Calculated properties

Task: estimate the rev-vdW-DF2 result for SOCl₂ adsorbate on a clean TiN(100) substrate (adsorbed as the whole molecule, 0.86 per square nanometre) (remark: partly dissociated, with a bond stretched by over 18%; at best metastable, as a reacted form is lower in r2SCAN+rVV10).
Answer: shortest bond from adsorbate O to surface Ti 1.97 angstrom

Q: What does r2SCAN+rVV10 give for Si(OEt)4 adsorbed on bare rutile TiO2(110) (adsorbed as the whole molecule, 0.87 per square nanometre) (remark: at best metastable, as a reacted form is lower in r2SCAN+rVV10)?
A: The shortest bond from adsorbate O to surface Ti is 2.27 angstrom, the largest C-O bond length change upon adsorption is 0.055 angstrom and the largest Si-O bond length change upon adsorption is 0.046 angstrom.